Computed values

- tetragonal BaCuFSe(101) surface in No. 129, Ba termination above CuF, from the bulk band edges: HSE electron affinity (EA) 0.1 eV
- orthorhombic C6H2Cl4InN2S4(001) surface in No. 63, 0.5 Cl (out of S2Cl) termination above a half layer of InCl2, N, S2Cl0.5 (out of S2Cl), 2 C, C2H2, 2 C and S2Cl, from the bulk band edges: r2SCAN+rVV10 electron affinity (EA) 6.1 eV
- orthorhombic C8H24Cl4N2Pb(100) surface in No. 36, H termination above 2 H, C and C, from the bulk band edges: r2SCAN+rVV10 electron affinity (EA) 2.0 eV
- hexagonal H13LiMg4Ru2(10-11) surface in No. 194, MgH termination above MgH3, from the bulk band edges: HSE electron affinity (EA) 1.8 eV
- tetragonal Br10O4Pb9(110) surface in No. 85, a half layer of Br termination above Br and Pb, from the bulk band edges: HSE electron affinity (EA) 3.3 eV
- monoclinic terbium oxyhydroxide(100) surface, H termination above 2 O, from the bulk band edges: HSE (remark: 4f levels left out) electron affinity (EA) 0.4 eV
- monoclinic CoNb2O21P6(010) surface in No. 14, O termination above O, a half layer of O and O, from the bulk band edges: HSE electron affinity (EA) 6.5 eV
- iridarsenite (IrAs2) in P21/c, (010) surface, ending in As over Ir, from the bulk band edges: r²SCAN electron affinity (EA) 4.7 eV
- Ag2CdGeS4 in Pna21, (110) surface, ending in CdGeS2 over AgCdS, from the bulk band edges: r²SCAN electron affinity (EA) 4.8 eV
- Li3TaO4 in Pmn21, (010) surface, ending in 2 Li over 2 O, from the bulk band edges: HSE electron affinity (EA) 0.5 eV
- rock salt magnesium sulfide(210) surface, MgS termination above MgS, from the bulk band edges: r²SCAN electron affinity (EA) 2.3 eV
- triclinic Ga2O14P4Sr(112) surface in No. 2, O termination above a half layer of O and O, from the bulk band edges: r²SCAN electron affinity (EA) 3.6 eV
- tetragonal Ca6MoO8(110) surface in No. 139, Ca2MoO4 termination above O, from the bulk band edges: r2SCAN+U electron affinity (EA) 1.7 eV
- hexagonal AlLa3NiS7(10-10) surface in No. 173, a half layer of Ni termination above S, from the bulk band edges: HSE electron affinity (EA) 3.1 eV
- orthorhombic As2K2Pd(100) surface in No. 63, As termination above K2Pd, from the bulk band edges: HSE electron affinity (EA) 2.0 eV
- cubic boron nitride(110) surface, BN termination above BN, from the bulk band edges: r²SCAN electron affinity (EA) 2.2 eV; vs experimental value: BN (cubic, F-43m): electron affinity -0.3 eV